First-principles data

Crystal & Space group & System & Functional & Remark & out-of-plane strain normal to (0001) [%] \\
\hline
CdMgS4Zn2 & P3m1, no. 156 & under biaxial strain of +2% in the (0001) plane & DFT (r2SCAN) & - & -1.450 \\
Co2Pd & P-3m1, no. 164 & under biaxial strain of +1.5% in the (0001) plane & DFT (LDA) & - & -0.999 \\
hexagonal FeSe & P63/mmc, no. 194 & under biaxial strain of +0.75% in the (0001) plane & DFT-PBE & - & -0.412 \\
Al2GaInO6 & R3, no. 146 & under biaxial strain of +0.8% in the (0001) plane & DFT-PBE & - & -0.499 \\
Ti3Al & P63/mmc & -0.75% biaxial strain in the (0001) plane & DFT-PBEsol & - & 0.470 \\
Cu2ZnSnO4 & P-3m1 & +0.75% biaxial strain in the (0001) plane & DFT-PBEsol & - & -0.518 \\
CNTi2 & R-3m, no. 166 & under biaxial strain of +0.75% in the (0001) plane & DFT (LDA) & - & -0.445 \\
Sb2SnTe4 & R-3m, no. 166 & under biaxial strain of +0.8% in the (0001) plane & rev-vdW-DF2 & - & -0.899 \\
HfN2Zr & R-3m, no. 166 & under biaxial strain of -0.75% in the (0001) plane & DFT-PBEsol & - & 0.645 \\
SnZrNb2S8 & P3m1 & -1.6% biaxial strain in the (0001) plane & PBE+D3(BJ) & - & 0.702 \\
ScGa2AlN4 & P3m1 & +3.6% biaxial strain in the (0001) plane & DFT-PBE & - & -2.575 \\
1T-Se2Sn & P-3m1, no. 164 & under biaxial strain of -1% in the (0001) plane & PBE+D3(BJ) & - & 1.101 \\
Zn2SSe & P3m1 & -1% biaxial strain in the (0001) plane & DFT-PBEsol & - & 0.654 \\
BiFe2LaO6 & R3, no. 146 & under biaxial strain of +1% in the (0001) plane & DFT-PBE & - & -0.808 \\
Co4GeSi3 & R3 & -0.75% biaxial strain in the (0001) plane & DFT (r2SCAN) & - & 0.593 \\
GaIn3S2Se2 & P3m1, no. 156 & under biaxial strain of -1% in the (0001) plane & PBE+D3(BJ) & - & 0.612 \\
SSe5Sn3 & R3, no. 146 & under biaxial strain of -0.75% in the (0001) plane & PBE+D3(BJ) & - & 0.790 \\
CNZr2 & R-3m, no. 166 & under biaxial strain of +2% in the (0001) plane & DFT (r2SCAN) & - & -1.148 \\
Cu5FeSe6 & P3m1, no. 156 & under biaxial strain of -3% in the (0001) plane & DFT-PBEsol & - & 3.533 \\
klockmannite CuSe & P63/mmc & +2% biaxial strain in the (0001) plane & DFT-PBEsol & - & -0.826 \\
MnGeN2 & P3m1 & +1% biaxial strain in the (0001) plane & DFT-PBE & not the ground state & -0.364 \\
S5Se3VW3 & P3m1, no. 156 & under biaxial strain of +1% in the (0001) plane & rev-vdW-DF2 & - & -0.433 \\
HfSSe & P3m1, no. 156 & under biaxial strain of -2.4% in the (0001) plane & PBE+D3(BJ) & - & 0.871 \\
MnS & R-3m, no. 166 & under biaxial strain of +2.4% in the (0001) plane & DFT-PBEsol & - & -2.211 \\
8H-ZnS & P63mc & -1% biaxial strain in the (0001) plane & DFT-PBE & - & 0.606 \\
IrO6V3 & R3m, no. 160 & under biaxial strain of -3% in the (0001) plane & DFT-PBE & - & 7.148 \\
CdZnTe2 & R3m & +1% biaxial strain in the (0001) plane & DFT-PBE & - & -0.634 \\
S7SeW4 & R3m, no. 160 & under biaxial strain of +1% in the (0001) plane & PBE+D3(BJ) & - & -0.509 \\
IrRuSi4 & R-3m, no. 166 & under biaxial strain of +1% in the (0001) plane & DFT-PBE & - & -1.701 \\
Ge3Sn & P-3m1, no. 164 & under biaxial strain of -1.6% in the (0001) plane & DFT-PBEsol & - & 0.617 \\
LaGa2 & P6/mmm & -1.5% biaxial strain in the (0001) plane & DFT-PBEsol & - & 1.134 \\
CaGaLi & P-6m2, no. 187 & under biaxial strain of -0.8% in the (0001) plane & DFT (r2SCAN) & - & 0.443 \\